DFT results

Compound & System & Theory & on-site force constant of As along the softest direction [eV/Å²] & Middle eigenvalue of the on-site force-constant matrix of As [eV/Å²] & As self-force constant along the stiffest principal axis [eV/Å²] \\
\hline
rock-salt magnesium monoxide & arsenic interstitial (As(i)), net charge -1 e & GGA-PBEsol & 20.8 & 20.8 & 34.5 \\